LuMo2O6 (space group Pna21) | r2SCAN+U | net spin moment: 0.3 μB/atom
intermetallic HfTi₂Nb₄Mo (space group R3̄m) | PBEsol | average volume per atom: 17 Å^3/atom
intermetallic Ni₂Cu₈Al (space group I4/mmm), pair: Cu Ni | a learned potential, in random cells that it relaxed and DFT didn't | ordering energy from a machine-learning potential, with cells relaxed by the potential rather than by DFT: 73 meV per atom
CuMnO3 (space group P-1) | r2SCAN+U | largest atomic magnetic moment: 2.58 μB | net magnetization: 0.48 T | lowest energy among non-FM spin configurations, referenced to FM: -48 meV per magnetic atom
Cr3O5 (space group C2/c) | r2SCAN+U | bulk elastic modulus: 214 GPa
CaLa₂Ga₄As₄O₂ (space group P3̄m1) | HSE06 | ΔHf: -1.5 eV/atom
lutetium nickel borocarbide (space group I4/mmm) | r2SCAN | ΔHf: -0.6 eV/atom
HfB₂O₅ (space group P3₁) | r2SCAN | ΔHf: -3.0 eV/atom